formula; space group; system; functional; result
Sn3Si4C3; P1; neutral C vacancy (site 3 of 3), 30-atom cell; SG4; average DOS within approximately ±0.4 eV of the Fermi level 0.266 states/eV per atom
CoNi₂Al₄(0001) surface; #166; slab thickness = 12.9 Å; SCAN+rVV10; average DOS within approximately ±0.2 eV of the Fermi level 0.166 states/eV per atom
Rb₂LiIrH₆; #164; -; WC; electron band mass 1.04 m0
ordered MgGa₁.₅Al₀.₅O₄; #12; neutral Mg vacancy, 28-site supercell, all Δμ = 0 relative to the elemental phases; r²SCAN; defect formation energy 9.41 eV